First-principles data

formula  symmetry  theory  total magnetic moment per atom [μB per atom]
tetragonal Cs$_{2}$CaH$_{4}$  No. 139  DFT-r2SCAN  0.00
orthorhombic ZnBe$_{4}$S$_{5}$  No. 44  DFT-HSE06  0.00